Calculated properties

## α-quartz SiO2, (Hf_{Si}–Li_{i}) defect complex
PBE0 results
remark: the host may rearrange around Hf_Si–Li_i(-1); the host may rearrange around Li_i(-1)
E_bind (Hf_{Si}^{0} + Li_{i}^{-} -> (Hf_{Si}–Li_{i})^{-}, energy released on pairing): 1.19 eV

## monoclinic HfO2, (S_{O}–Ti_{Hf}) defect complex
DFT (r2SCAN) results
E_bind (S_{O}^{4+} + Ti_{Hf}^{0} -> (S_{O}–Ti_{Hf})^{4+}, energy released on pairing): 1.47 eV
E_bind (S_{O}^{2+} + Ti_{Hf}^{0} -> (S_{O}–Ti_{Hf})^{2+}, energy released on pairing): 0.73 eV
E_bind (S_{O}^{0} + Ti_{Hf}^{0} -> (S_{O}–Ti_{Hf})^{0}, energy released on pairing): 0.67 eV
E_bind (S_{O}^{0} + Ti_{Hf}^{-} -> (S_{O}–Ti_{Hf})^{-}, energy released on pairing): 0.65 eV
E_bind (S_{O}^{0} + Ti_{Hf}^{2-} -> (S_{O}–Ti_{Hf})^{2-}, energy released on pairing): 0.75 eV

## GaN, (Mn_{Ga}–Zn_{Ga}) defect complex
hybrid DFT (HSE06) results
E_bind (Mn_{Ga}^{2+} + Zn_{Ga}^{-} -> (Mn_{Ga}–Zn_{Ga})^{+}, energy released on pairing): 1.08 eV
E_bind (Mn_{Ga}^{+} + Zn_{Ga}^{-} -> (Mn_{Ga}–Zn_{Ga})^{0}, energy released on pairing): 0.65 eV
E_bind (Mn_{Ga}^{0} + Zn_{Ga}^{-} -> (Mn_{Ga}–Zn_{Ga})^{-}, energy released on pairing): 0.19 eV
E_bind (Mn_{Ga}^{-} + Zn_{Ga}^{-} -> (Mn_{Ga}–Zn_{Ga})^{2-}, energy released on pairing): -0.49 eV

## wurtzite AlN [P63mc], C on N's site next to Sc on Al's site
PBE0 results
remark: C_N–Sc_Al(+4) may not be converged; C_N(+4) may not be converged
E_bind (C_{N}^{4+} + Sc_{Al}^{0} -> (C_{N}–Sc_{Al})^{4+}, energy released on pairing): 0.68 eV

## α-Al2O3 [R-3c], Cl on O's site next to interstitial O
DFT (r2SCAN) results
E_bind (Cl_{O}^{+} + O_{i}^{+} -> (Cl_{O}–O_{i})^{2+}, energy released on pairing): 0.05 eV
E_bind (Cl_{O}^{+} + O_{i}^{0} -> (Cl_{O}–O_{i})^{+}, energy released on pairing): 0.40 eV
E_bind (Cl_{O}^{+} + O_{i}^{2-} -> (Cl_{O}–O_{i})^{-}, energy released on pairing): 1.33 eV

## bixbyite In2O3 [#206], (F_{O}–Hf_{In}) defect complex
DFT (r2SCAN) results
E_bind (F_{O}^{+} + Hf_{In}^{+} -> (F_{O}–Hf_{In})^{2+}, energy released on pairing): -0.50 eV

## 4H-SiC, (S_{C}–O_{i}) defect complex
hybrid DFT (HSE06) results
remark: S_C–O_i(+2) is lower with its parts further apart
E_bind (S_{C}^{2+} + O_{i}^{0} -> (S_{C}–O_{i})^{2+}, energy released on pairing): -0.08 eV

## beta-Si3N4, (B_{Si}–B_{Si}) defect complex
hybrid DFT (HSE06) results
remark: the host may rearrange around B_Si–B_Si(+1)
E_bind (Fermi energy at the valence band edge, energy released on pairing): 1.68 eV

## hexagonal La2O3, (Ge_{La}–Zr_{La}) defect complex
DFT (r2SCAN) results
E_bind (Ge_{La}^{+} + Zr_{La}^{+} -> (Ge_{La}–Zr_{La})^{2+}, energy released on pairing): 0.24 eV
E_bind (Ge_{La}^{3-} + Zr_{La}^{+} -> (Ge_{La}–Zr_{La})^{2-}, energy released on pairing): 0.81 eV

## zincblende BN, (Si_{B}–Si_{B}) defect complex
PBE0 results
E_bind (Si_{B}^{+} + Si_{B}^{+} -> (Si_{B}–Si_{B})^{2+}, energy released on pairing): -0.87 eV
E_bind (Si_{B}^{0} + Si_{B}^{+} -> (Si_{B}–Si_{B})^{+}, energy released on pairing): 0.91 eV
E_bind (Si_{B}^{-} + Si_{B}^{+} -> (Si_{B}–Si_{B})^{0}, energy released on pairing): 2.18 eV

## InGaZnO4 [#10], (Al_{Zn}–F_{O}) defect complex, ordered alloy
hybrid DFT (HSE06) results
E_bind (Fermi energy at the valence band edge, energy released on pairing): -0.42 eV
E_bind (Fermi energy at mid-gap, energy released on pairing): -0.42 eV
E_bind (Fermi energy at the conduction band edge, energy released on pairing): -0.42 eV
E_bind (neutral pair from neutral constituents, energy released on pairing): -0.42 eV

## molybdenite (MoS2) [#194], (C_{S}–N_{S}) defect complex
hybrid DFT (HSE06) results
E_bind (C_{S}^{0} + N_{S}^{-} -> (C_{S}–N_{S})^{-}, energy released on pairing): 0.88 eV

## zinc-blende GaSb [F-43m], vacancy of Sb next to interstitial H
hybrid DFT (HSE06) results
remark: v_Sb–H_i(-1) can rearrange into a lower defect; v_Sb–H_i can rearrange into a lower defect; v_Sb can rearrange into a lower defect; the host may rearrange around H_i(-1)
E_bind (Va_{Sb}^{0} + H_{i}^{-} -> (Va_{Sb}–H_{i})^{-}, energy released on pairing): 1.77 eV

## rutile SnO2 [#136], (Al_{Sn}–N_{O}) defect complex
hybrid DFT (HSE06) results
E_bind (Fermi energy at the conduction band edge, energy released on pairing): -0.29 eV

## rutile TiO2, (F_{O}–Va_{Ti}) defect complex
hybrid DFT (HSE06) results
remark: sensitive to the host's soft mode; F_O–v_Ti(+2) can rearrange into a lower defect; the host may rearrange around F_O–v_Ti(+2); a lower state of F_O–v_Ti(+2) may be missing; F_O–v_Ti can rearrange into a lower defect; the host may rearrange around v_Ti(0)
E_bind (Fermi level at the host's own trapped hole's level, energy released on pairing): 0.48 eV

## HfZrO4 [#7], (La_{Zr}–W_{Hf}) defect complex, ordered alloy
PBE0 results
E_bind (La_{Zr}^{0} + W_{Hf}^{2+} -> (La_{Zr}–W_{Hf})^{2+}, energy released on pairing): 0.30 eV
E_bind (La_{Zr}^{-} + W_{Hf}^{2+} -> (La_{Zr}–W_{Hf})^{+}, energy released on pairing): 0.62 eV
E_bind (La_{Zr}^{-} + W_{Hf}^{+} -> (La_{Zr}–W_{Hf})^{0}, energy released on pairing): 0.49 eV
E_bind (La_{Zr}^{-} + W_{Hf}^{0} -> (La_{Zr}–W_{Hf})^{-}, energy released on pairing): 0.18 eV
E_bind (La_{Zr}^{-} + W_{Hf}^{-} -> (La_{Zr}–W_{Hf})^{2-}, energy released on pairing): 0.02 eV
E_bind (La_{Zr}^{-} + W_{Hf}^{2-} -> (La_{Zr}–W_{Hf})^{3-}, energy released on pairing): 0.11 eV

## monoclinic ZrO2 [P21/c], Ge on Zr's site next to Ti on Zr's site
PBE0 results
E_bind (Ge_{Zr}^{+} + Ti_{Zr}^{0} -> (Ge_{Zr}–Ti_{Zr})^{+}, energy released on pairing): 0.36 eV
E_bind (Ge_{Zr}^{0} + Ti_{Zr}^{0} -> (Ge_{Zr}–Ti_{Zr})^{0}, energy released on pairing): 0.22 eV
E_bind (Ge_{Zr}^{2-} + Ti_{Zr}^{0} -> (Ge_{Zr}–Ti_{Zr})^{2-}, energy released on pairing): 0.22 eV
E_bind (Ge_{Zr}^{2-} + Ti_{Zr}^{-} -> (Ge_{Zr}–Ti_{Zr})^{3-}, energy released on pairing): -0.14 eV

## ZnTe, (Va_{Zn}–H_{i}) defect complex
hybrid DFT (HSE06) results
remark: v_Zn–H_i(-3) is lower with its parts further apart
E_bind (Fermi energy at the conduction band edge, energy released on pairing): -0.65 eV

## 2H-WSe2, (Mo_{W}–P_{Se}) defect complex
hybrid DFT (HSE06) results
E_bind (Mo_{W}^{0} + P_{Se}^{0} -> (Mo_{W}–P_{Se})^{0}, energy released on pairing): -0.01 eV
E_bind (Mo_{W}^{0} + P_{Se}^{-} -> (Mo_{W}–P_{Se})^{-}, energy released on pairing): 0.00 eV

## beta-Ga2O3, (N_{O}–Ti_{Ga}) defect complex
PBE0 results
E_bind (N_{O}^{+} + Ti_{Ga}^{+} -> (N_{O}–Ti_{Ga})^{2+}, energy released on pairing): -0.40 eV
E_bind (N_{O}^{0} + Ti_{Ga}^{+} -> (N_{O}–Ti_{Ga})^{+}, energy released on pairing): -0.17 eV
E_bind (N_{O}^{-} + Ti_{Ga}^{+} -> (N_{O}–Ti_{Ga})^{0}, energy released on pairing): 0.56 eV

## cubic Sc2O3 [#206], (Mg_{Sc}–Si_{Sc}) defect complex
hybrid DFT (HSE06) results
remark: the host may rearrange around Mg_Sc(+1)
E_bind (Mg_{Sc}^{+} + Si_{Sc}^{+} -> (Mg_{Sc}–Si_{Sc})^{2+}, energy released on pairing): 0.81 eV

## cubic Y2O3, (Hf_{Y}–Si_{Y}) defect complex
hybrid DFT (HSE06) results
E_bind (Fermi level at the host's own trapped hole's level, energy released on pairing): -0.26 eV
E_bind (Fermi energy at mid-gap, energy released on pairing): -0.09 eV
E_bind (neutral pair from neutral constituents, energy released on pairing): 1.38 eV

## GaAs, (In_{Ga}–Sn_{Ga}) defect complex
hybrid DFT (HSE06) results
E_bind (Fermi energy at the valence band edge, energy released on pairing): -0.01 eV
E_bind (Fermi energy at mid-gap, energy released on pairing): -0.01 eV
E_bind (Fermi energy at the conduction band edge, energy released on pairing): -0.01 eV
E_bind (neutral pair from neutral constituents, energy released on pairing): -0.01 eV

## GaP, (Zn_{Ga}–Va_{P}) defect complex
hybrid DFT (HSE06) results
remark: v_P(-3) can rearrange into a lower defect; v_P can rearrange into a lower defect; a lower state of v_P(-3) may be missing
E_bind (Fermi energy at the conduction band edge, energy released on pairing): -0.40 eV

## Cu2O [#224], (Cl_{O}–H_{i}) defect complex
DFT (r2SCAN) results
remark: the host may rearrange around Cl_O(-1)
E_bind (Cl_{O}^{-} + H_{i}^{0} -> (Cl_{O}–H_{i})^{-}, energy released on pairing): 0.74 eV

## Si, (N_{Si}–S_{Si}) defect complex
hybrid DFT (HSE06) results
E_bind (N_{Si}^{0} + S_{Si}^{+} -> (N_{Si}–S_{Si})^{+}, energy released on pairing): 2.73 eV
E_bind (N_{Si}^{0} + S_{Si}^{0} -> (N_{Si}–S_{Si})^{0}, energy released on pairing): 2.58 eV